crystal	symmetry	case	method	remark	result
triclinic CaNbOCl5	P1	-	HSE06	-	calculated band gap 3.18 eV
cubic AuSb	Fm-3m	-	r2SCAN	-	volume 23.2 Å³ per atom
rhombohedral CsSnAs3O6	R3	-	r2SCAN	-	calculated band gap 3.44 eV
AuCN	R3m	-	HSE06	-	calculated band gap 4.20 eV
orthorhombic ScOF (scandium oxyfluoride)	Pca21	-	HSE06, on the structure from r2SCAN	-	electronic permittivity in HSE06 3.31
orthorhombic CsBiTa2O7	Pmc21	-	r2SCAN	-	density 7.87 g/cm³; energy above competing phases 19 meV/atom; cohesive energy 6.10 eV/atom
orthorhombic Ga4P3SCl	Pmn21	-	r2SCAN+D4	-	net moment 0.00 μB per atom
Ba4Al4Si4H3	P3m1	-	r2SCAN	-	volume 22.5 Å³ per atom
ThNCl	P4/nmm	-	r2SCAN+rVV10	-	mean electron mass 0.68 electron masses
RbNaMg2F6	I4mm	-	PBEsol	without LO-TO splitting	top optical phonon 489 cm⁻¹
tetragonal Ba2HfNbO6	P4/mmm	-	r2SCAN+rVV10	-	energy of formation -3.43 eV per atom
tetragonal MgB2O4 (magnesium metaborate)	I-4	gap: G0W0	the Bethe-Salpeter equation (on r2SCAN's bands, from G0W0's gap)	-	calculated photon energy of the first bright exciton (counted from G0W0's gap) 9.75 eV
tetragonal LiHg2GaS4	I-42m	-	r2SCAN	-	density-of-states mass of the electrons 0.18 mₑ; electron mass in the lightest direction 0.18 mₑ; electron mass in the heaviest direction 0.21 mₑ; electrons' distance to the next band at their edge 2.78 eV; density-of-states mass of the holes 1.46 mₑ; hole mass in the lightest direction 0.85 mₑ
RaPbO3	Pm-3m	-	r2SCAN with spin-orbit coupling	-	inversion energy by r2SCAN (negative if inverted) -1.29 eV
monoclinic SrPd2Bi2	P21/m	-	r2SCAN+rVV10, for the best-conducting or the mean polarisation	above a zero of ε1 at 2.58 eV that is too damped to count	energy of the lowest plasmon for the best-conducting or the mean polarisation 10.92 eV
monoclinic KAu(SeH)2	C2	-	r2SCAN+rVV10	-	net moment 0.00 μB per atom